{"compound": "antiperovskite Ti₃InN", "method": "DFT-r2SCAN", "formation energy from the elements [eV/atom]": -0.98}
{"compound": "cubic Ag₂TcBr₆", "space_group": "Fm3̄m, no. 225", "method": "DFT-r2SCAN", "formation energy from the elements [eV/atom]": -0.32}
{"compound": "tetragonal Na₂PdH₄", "space_group": "I4/mmm, no. 139", "method": "DFT-PBE", "formation energy from the elements [eV/atom]": -0.26}
{"compound": "GdZr4N5", "space_group": "P4/nmm", "method": "DFT-r2SCAN", "formation energy from the elements [eV/atom]": -1.87}
{"compound": "trigonal YHf₂N₂", "space_group": "P3̄m1, no. 164", "method": "DFT-r2SCAN", "formation energy from the elements [eV/atom]": -1.48}
{"compound": "hexagonal Sr₂PtCu₃", "space_group": "P6/mmm, no. 191", "method": "DFT-r2SCAN", "formation energy from the elements [eV/atom]": -0.30}
{"compound": "hexagonal LiYSn", "space_group": "P6₃mc, no. 186", "method": "optB86b-vdW", "formation energy from the elements [eV/atom]": -0.71}
{"compound": "tetragonal Li₄LaAl₈", "space_group": "I4/mmm, no. 139", "method": "DFT-PBE", "formation energy from the elements [eV/atom]": -0.23}
{"compound": "tetragonal KCrF₃ (potassium chromium trifluoride)", "space_group": "P4/mmm, no. 123", "method": "r2SCAN+U", "formation energy from the elements [eV/atom]": -2.84}
{"compound": "V2MnGa", "space_group": "F-43m", "method": "DFT-PBE", "formation energy from the elements [eV/atom]": -0.11}
{"compound": "tetragonal Ba₄Mn₂Nb₂O₁₁", "space_group": "I4/mmm, no. 139", "method": "r2SCAN+U", "formation energy from the elements [eV/atom]": -3.01}
{"compound": "monoclinic FeVSiO₅", "space_group": "C2/c, no. 15", "method": "r2SCAN+U", "formation energy from the elements [eV/atom]": -2.48}